Simulation summary

Task: estimate the HSE06 (partly with r2SCAN force constants) + T-matrix and Boltzmann transport result for Pt on Al's site in wurtzite AlN in P63mc (charge -3, Pt relaxed off the site, no free-carrier scattering, averaged over directions) (remark: the same calculation in r2SCAN missed its lab check on dopants that give free carriers; the defect's scattering is probably a little low).
Answer: defect concentration giving Δκ<sub>L</sub>/κ<sub>L</sub>,0 = −10% at room temperature 1.1e+18 per cm³ and defect concentration giving Δκ<sub>L</sub>/κ<sub>L</sub>,0 = −50% at room temperature 2.1e+19 per cm³

Q: What does harmonic transition-state theory on RPBE//rev-vdW-DF2 give for the reaction Si(CH3)(N(C(CH3)(NCH3))(CH3))* → Me-amd* + SiCH3* on Ni(111) (Me-amd: N,N'-dimethylacetamidinate)?
A: The decadic logarithm of the forward rate coefficient in s⁻¹ at 200 °C is 10.9, the decadic logarithm of the forward rate coefficient in s⁻¹ at 300 °C is 11.2, the decadic logarithm of the forward rate coefficient in s⁻¹ at 400 °C is 11.5 and the log₁₀(k_−1/s⁻¹), reverse step, per site with θ = 1 for each reacting adsorbate, T = 300 °C is 8.3.

Task: estimate the ωB97M-V//r2SCAN+rVV10 with a CCSD(T) cluster correction result for the etch step (*NH)2(*O)SiF + HF(g) + H2O(g) → (*NH)(*O)SiF2···*NH2 + H2O(g) (HF adding across the Si-N back bond, with H2O as the proton's relay; NH in place of two of the site's O neighbours) on α-cristobalite SiO2(101) with 4.9 single silanols per nm² (1.63 nm² cell) (remark: r2SCAN+rVV10 missed its lab check on barriers).
Answer: activation energy E<sub>a</sub>, referenced to the adsorbed state 1.03 eV, saddle-point energy relative to the separated reactants -0.07 eV and barrier for the reverse step, starting from the adsorbed products 0.72 eV

Q: What does rev-vdW-DF2 give for SiHI<sub>3</sub>* dissociation to SiI<sub>3</sub>* + H* on Ni-terminated δ-Ni<sub>2</sub>Si(100) (cell axes ordered b < a < c) (remark: it probably has a faster way to split)?
A: The breaking Si-H bond distance at the TS is 2.07 Å, the transition-state imaginary-mode wavenumber with immobile slab atoms, sign dropped is 177 cm-1, the net Bader charge of the adsorbate at the transition state is -0.04 e and the ZPE difference between transition state and initial state is -0.03 eV.

Q: What does r2SCAN+rVV10 give for the removal of one surface atom as AlF3(g) on fluorinated α-Al2O3(0001), with 15.3 bridging F per nm², after adsorbing 5.8 HF per nm² (1.37 nm² cell) (remark: not checked against measurements; a rebuilt layer, which a real surface needn't reach; an upper bound)?
A: The E<sub>removal</sub> (easiest site found, any ligands from the surface) is 3.34 eV.

Task: estimate the rev-vdW-DF2 result for Mo–acac bond cleavage in Mo(acac)2 adsorbed on Mo(321) yielding surface-bound Mo(acac) and acac fragments (acac: acetylacetonate) (remark: an earlier saddle may be higher).
Answer: breaking Mo-C bond distance at the TS 2.74 Å, transition-state imaginary-mode wavenumber with immobile slab atoms, sign dropped 61 cm-1, net Bader charge of the adsorbate at the transition state -1.76 e and ZPE difference between transition state and initial state 0.03 eV

Task: estimate the hybrid DFT (HSE06) result for yttrium at the zirconium position (Y<sub>Zr</sub>) in antiferroelectric PbZrO<sub>3</sub> (remark: this charge state isn't settled).
Answer: closest yttrium–oxygen distance, charge state +1 2.18 Å, off-center distance of the Y dopant, charge state +1 0.05 Å, closest yttrium–oxygen distance, charge state -1 2.17 Å and off-center distance of the Y dopant, charge state -1 0.02 Å

Q: What does RPBE on r2SCAN geometries give for solute W atoms in HfN in Fm-3m (chemical potentials bounded by the elemental phases or spontaneous vacancy formation, competing compounds not considered) (remark: the same calculation in r2SCAN missed its lab check)?
A: The equilibrium E<sub>a</sub> for Hf-vacancy-assisted diffusion from the ground-state site, Hf-rich is 4.56 eV and the Q (V_Hf mechanism, equilibrium, N-rich, from the most stable site) is 3.80 eV.

Q: What does transition-state theory with Eckart tunneling on PW6B95-D3(BJ)//ωB97X-D3(BJ) give for the protonolysis reaction IrF<sub>6</sub> + (CH<sub>3</sub>)<sub>3</sub>CNH<sub>2</sub> → Ir((CH<sub>3</sub>)<sub>3</sub>CNH)F<sub>5</sub> + HF in the gas phase (remark: the same calculation in ωB97M-V missed its lab check on rates; needs a change of spin, so may be far slower; strong spin-orbit coupling is left out)?
A: The quartet-channel log₁₀[k<sub>HPL</sub>/(cm³ molecule⁻¹ s⁻¹)] at 100 °C is -19.4, the quartet-channel log₁₀[k<sub>HPL</sub>/(cm³ molecule⁻¹ s⁻¹)] at 200 °C is -18.1, the quartet-channel log₁₀[k<sub>HPL</sub>/(cm³ molecule⁻¹ s⁻¹)] at 300 °C is -17.2 and the quartet-channel log₁₀[k<sub>HPL</sub>/(cm³ molecule⁻¹ s⁻¹)] at 400 °C is -16.5.

Q: What does PBEsol on HSE06 geometries give for titanium at the hafnium position (Ti<sub>Hf</sub>) in ordered Hf<sub>0.5</sub>Zr<sub>0.5</sub>O<sub>2</sub> in Pc (polar orthorhombic phase, Hf and Zr in alternate (001) planes, charge -2, spin 1, about C1 symmetry)?
A: The net spin magnetization summed over all Hf sites is 0.07 electrons, the net spin magnetization summed over all O sites is 0.31 electrons, the net spin magnetization summed over all Ti sites is 1.39 electrons and the net spin magnetization summed over all Zr sites is 0.23 electrons.

Q: What does r2SCAN+rVV10 give for a surface Rh atom (bonded to 9 Rh, and to S of the adsorbate; 0.1 Å above the adsorbate-free surface's top heavy atom) beside intact adsorbed COS on bare Rh(111) surface (adsorption density 1.01 nm⁻²) (remark: at best metastable, as a reacted form is lower)?
A: The shortest Rh-Rh bond distance is 2.70 Å, the longest Rh–Rh bond is 2.74 Å and the rhodium–sulfur bond distance to the adsorbate is 2.31 Å.

Task: estimate the rev-vdW-DF2 result for Cu substitutional at the Se site of freestanding single-layer 2H-WSe<sub>2</sub> (remark: a lower bound, as the guest's own compounds aren't counted; not checked against measurements).
Answer: defect formation energy in the neutral charge state, W-rich limit, bulk fcc Cu as the Cu reservoir 2.70 eV and defect formation energy in the neutral charge state, Se-rich limit, bulk fcc Cu as the Cu reservoir 3.44 eV

Task: estimate the PBEsol ΔSCF on r2SCAN+rVV10 geometries result for a surface Si atom (bonded to 3 Si, and to C of the adsorbate; 1.9 Å below the adsorbate-free surface's top heavy atom) beside reacted InMe3 (split into C2H6ClIn (with Cl from the slab, with no bond to the surface) and CH3 (on Si)) on Si(100)-(2×1), with one Cl on each dimer atom (coverage 0.85 per nm²) (remark: its lab check passed, but had no case like this; other products may be lower).
Answer: Si 2p3/2 binding energy (referenced to the vacuum level of the adsorbate-free surface, calibrated to one measured line) 105.17 eV and Si 2p3/2 chemical shift referenced to the substrate's own Si 2p3/2 line 0.17 eV

Q: What does optB86b-vdW give for a 4-layer stack of BN in Ab Bc Ca Ac stacking (sites lettered from the bottom, anions in capitals) (remark: not checked against measurements)?
A: The V_2 − V_1 (mean electrostatic potential at each layer's atoms, layers numbered from the bottom) is 163.0 mV, the V_3 − V_2 (mean electrostatic potential at each layer's atoms, layers numbered from the bottom) is 144.1 mV and the V_4 − V_3 (mean electrostatic potential at each layer's atoms, layers numbered from the bottom) is -19.1 mV.

Task: estimate the DFT (r2SCAN) result for interstitial hafnium (Hf<sub>i</sub>) in Hf<sub>2</sub>Si in I4/mcm (lowest-energy non-dumbbell interstitial found, in an open site).
Answer: relaxation volume in a 96-site supercell 25.7 Å^3

Task: estimate the ωB97X-D3(BJ) result for the product complex for the gas-phase ligand-exchange reaction IrCl3 + AlH3 → IrHCl2 + AlH2Cl (triplet state).
Answer: S<sub>rel</sub> (298 K, 1 bar, separated reactants as zero) -142.4 J/(mol K), length of the extra iridium-aluminum bond connecting the two reaction partners 2.62 Å, bond order (Mayer) of the additional Ir···Al bonding interaction between the reactants 0.40, length of the extra iridium-hydrogen bond connecting the two reaction partners 1.63 Å, bond order (Mayer) of the additional Ir···H bonding interaction between the reactants 0.61 and length of the extra chlorine-aluminum bond connecting the two reaction partners 2.23 Å

Task: estimate the rev-vdW-DF2 result for Co(acac)2 on an unpassivated Cu(111) surface (not dissociated, surface concentration 0.67E14 cm-2) (remark: the same calculation in r2SCAN+rVV10 missed its lab check).
Answer: adsorption energy, negative when adsorption is favourable -2.12 eV

Task: estimate the optB88-vdW//rev-vdW-DF2 result for the loss of iodine from SiI<sub>2</sub>OC(CH<sub>3</sub>)(CHC(CH<sub>3</sub>)(O))* to form SiIOC(CH<sub>3</sub>)(CHC(CH<sub>3</sub>)(O))* and I* on the RuSi(110) facet (CsCl-type, Ru/Si-terminated) (remark: the same calculation in rev-vdW-DF2 missed its lab check).
Answer: E<sub>TS</sub> − E<sub>IS</sub>, with the adsorbed reactant as initial state 0.11 eV

Task: estimate the optB88-vdW//r2SCAN+rVV10 result for p-toluidine adsorbed on a-Si<sub>3</sub>N<sub>4</sub> surface bearing 4.3 NH<sub>2</sub> groups and 4.3 NH groups per nm² (simulation cell cross-section 1.16 nm²) (remark: not checked against measurements; one patch of a glass that a learned potential made; the slab has a lower form).
Answer: molecular adsorption energy (negative if bound) -0.99 eV

Q: What does LAK ΔSCF on r2SCAN geometries give for an O atom (neighbours Ga at 1.86 Å (which has 4 O), Zn at 1.94 Å (4 O), Zn at 2.06 Å (4 O), Zn at 2.09 Å (5 O); 2.32 Å from the defect) at an O vacancy (charge +2; the missing O was bonded to 1 In and 3 Zn; nearest metals Zn at 2.1 Å, In at 2.2 Å, Zn at 2.7 Å, Zn at 2.8 Å and Ga at 3.3 Å) in low-density amorphous InGaZnO<sub>4</sub> (5.53 g/cm³) (remark: not checked against measurements; a learned potential made the glass; without the cell's charged background, about 0.2 eV higher per unit of positive charge)?
A: The O 1s XPS binding energy shift vs. the mean over O atoms in the defect-free film is 0.88 eV.

Task: estimate the ωB97M-V//ωB97X-D3(BJ) result for the gas-phase dissociation MoCp2F⁻ → MoCp2 + F⁻ (remark: not checked against measurements).
Answer: dissociation energy at 0 K 1.90 eV

Task: estimate the DFT (r2SCAN) result for indium at a substitutional site adjacent to hydrogen in an interstitial position (In<sub>Ge</sub>–H<sub>i</sub>) in Ge (at the measured lattice, charge 0, Cs symmetry, local vibrational mode: the highest of 3, mainly a stretch of Ge-H) (remark: the cell may be too small; rough, as the stretch pulls hard on its neighbours).
Answer: vibrational frequency in the harmonic approximation 2071 cm-1, harmonic frequency calculated in the 64-atom host supercell with one k-point 2053 cm-1 and harmonic wavenumber with deuterium substituted for the hydrogen atom of the defect 1470 cm-1

Task: estimate the ωB97M-V//ωB97X-D3(BJ) result for the gas-phase dissociation AlMe2(OCH2CF3)⁻ → AlMe(OCH2CF3) + CH3⁻ (remark: not checked against measurements).
Answer: dissociation energy at 0 K 3.71 eV

Task: estimate the PBE0-D3(BJ)/SMD//B3LYP-D4 with no outer waters result for [Fe(NH<sub>3</sub>)<sub>3</sub>(H<sub>2</sub>O)<sub>3</sub>]²⁺(aq) + NH<sub>3</sub>(aq) ⇌ [Fe(NH<sub>3</sub>)<sub>4</sub>(H<sub>2</sub>O)<sub>2</sub>]²⁺(aq) + H<sub>2</sub>O (remark: the same calculation in ωB97M-V/SMD missed its lab check; the method's mean absolute error on like measurements is 8.8 log units; a species may have a lower form).
Answer: base-10 logarithm of the binding constant K at 25 °C 3.5

Q: What does PBEsol + Boltzmann transport with a constant mean free path give for HfVP in Pnma (after r2SCAN structural relaxation, unit cell with b < a < c) (remark: the same calculation in r2SCAN missed its lab check; a component's sign depends on the scattering that is assumed)?
A: The low-field ordinary Hall constant at 295 K for a field applied along the a direction (positive if hole-like) is -0.416 ×10⁻¹⁰ m³/C, the initial slope dρ_H/dB of the ordinary Hall resistivity for B ∥ b at 295 K (negative if electron-like) is 1.65 ×10⁻¹⁰ m³/C, the low-field ordinary Hall coefficient R<sub>H</sub> at 295 K for B ∥ c is -4.51 ×10⁻¹⁰ m³/C and the 295 K ordinary Hall coeff. (low field, avg. over directions, − for electrons, + for holes) is -1.09 ×10⁻¹⁰ m³/C.

Task: estimate the RPBE + defect scattering theory result for tungsten at the copper position (W<sub>Cu</sub>) in CuAl in C2/m (Cu 2a site, β = 125°) (remark: not checked against measurements).
Answer: direction-averaged residual resistivity per atomic percent in the dilute limit 32.1 μΩ cm per at.%

Task: estimate the HSE06 on r2SCAN+rVV10 geometries result for a slab model of the cubic ZrO<sub>2</sub> (111) surface (Fm-3m, free-standing, 2 cation layers) (adsorbates: none, symmetry: constrained) (remark: this method missed its lab check; keeps its phase only while its symmetry is held; the k-mesh can miss a band edge).
Answer: E<sub>vac</sub> − E<sub>VBM</sub>(bulk) averaged over both surfaces 7.71 eV

Q: What does DFT (PBEsol) give for t-phase ZrO<sub>2</sub> (space group P42/nmc) with 12.5 cation% Sn (no applied stress, one SQS realization with cell contents Zr<sub>28</sub>Sn<sub>4</sub>O<sub>64</sub>) (remark: not checked against measurements)?
A: The shortest edge length of the pseudo-cubic unit cell is 5.077 Å, the middle pseudocubic lattice parameter is 5.079 Å and the longest edge of the pseudocubic cell is 5.226 Å.

Q: What does r2SCAN+rVV10 give for polar orthorhombic (Pca21) Hf0.5Zr0.5O2 with uncompensated vacancies on 1.56% of the O sites (stress-free, one quasi-random Hf16Zr16O63 cell, uniform polarization reversal with the polar and spacer layers swapping roles)?
A: The transition-state volume per cation is 33.49 Å^3 and the computed band gap E<sub>g</sub> (at the transition state) is 1.66 eV.

Task: estimate the HSE06-D3(BJ)//r2SCAN+rVV10 result for a neutral Ga atom on Si's site in Cl-terminated Si(110) (periodic surface cell, 1.25 nm²) (remark: r2SCAN+rVV10 missed its lab check; includes the strain of a crowded layer).
Answer: surface segregation energy from the 6th atomic layer, negative if favorable 0.07 eV, segregation energy from the sixth to the fourth atomic layer, negative if favourable 0.00 eV and segregation energy from the sixth atomic layer to the top atomic layer, with that site's Cl gone to the gas as ½ Cl2 (negative if favourable) 0.88 eV

Task: estimate the DFT (PBEsol) result for randomly distributed Si_Ti substitutional defects in Ti in P6<sub>3</sub>/mmc (c = 12.0/100 per lattice site).
Answer: DOS at E<sub>F</sub> 1.0 states/(eV atom)

Task: estimate the r2SCAN-D4//ωB97X-D3(BJ) result for gaseous GaH3(NHMe2) (name: (dimethylamine)trihydridogallium) (remark: not checked against measurements).
Answer: ionisation energy (vertical) 9.53 eV and ionization energy (adiabatic, cation in loosely held pieces) 8.10 eV